DFT results

* Mo3Si (trimolybdenum silicide) (Pm-3n), Ir dissolved, rich limits set by the pure elements or spontaneous vacancies, ignoring other compounds: RPBE on r2SCAN geometries (remark: the same calculation in r2SCAN missed its lab check; this route is in doubt) equilibrium activation energy for diffusion by the Mo vacancy mechanism, relative to its most stable site (Mo-rich limit) 5.02 eV, equilibrium E_a for Mo-vacancy-assisted diffusion from the ground-state site, Si-rich 3.57 eV
* MoC (molybdenum monocarbide) (P-6m2), W dissolved, rich limits set by the pure elements or spontaneous vacancies, ignoring other compounds: optB86b-vdW on r2SCAN geometries (remark: the same calculation in r2SCAN missed its lab check) equilibrium activation energy for diffusion by the Mo vacancy mechanism, relative to its most stable site (Mo-rich limit) 9.51 eV, equilibrium E_a for Mo-vacancy-assisted diffusion from the ground-state site, C-rich 9.06 eV
* Mo3Al (Pm-3n), Os dissolved, rich limits set by the pure elements or spontaneous vacancies, ignoring other compounds: optB86b-vdW on r2SCAN geometries (remark: the same calculation in r2SCAN missed its lab check; this route is in doubt) equilibrium activation energy for diffusion by the Mo vacancy mechanism, relative to its most stable site (Mo-rich limit) 6.20 eV, equilibrium E_a for Mo-vacancy-assisted diffusion from the ground-state site, Al-rich 5.90 eV
* MoP (molybdenum phosphide) (P-6m2), La dissolved, rich limits set by the pure elements or spontaneous vacancies, ignoring other compounds: r2SCAN meta-GGA (remark: this method missed its lab check; this route is in doubt) equilibrium activation energy for diffusion by the Mo vacancy mechanism, relative to its most stable site (Mo-rich limit) 5.79 eV, equilibrium E_a for Mo-vacancy-assisted diffusion from the ground-state site, P-rich 4.38 eV
* Mo2C (Pbcn), dissolved Ga, rich limits set by the pure elements or spontaneous vacancies, ignoring other compounds: RPBE on r2SCAN geometries (remark: the same calculation in r2SCAN missed its lab check) equilibrium activation energy for diffusion by the Mo vacancy mechanism, relative to its most stable site (Mo-rich limit) 4.91 eV, equilibrium E_a for Mo-vacancy-assisted diffusion from the ground-state site, C-rich 4.63 eV